At the r2SCAN on HSE06 geometries level, a Rh-on-Si substitution in 3C-SiC in F-43m (3C polytype, charge 0, spin 1/2, about C3v symmetry, nucleus: C with 4 Si at 1.88 to 1.89 Å, 4.76 Å from the atom with the most spin, mean of 3 alike) (remark: in a test radical the isotropic part was over 25% off the all-electron value) shows a ¹³C Fermi contact term a of 13.5 MHz and a dipolar ¹³C hyperfine coupling constant T (A∥ = a_iso + 2T) of 1.57 MHz.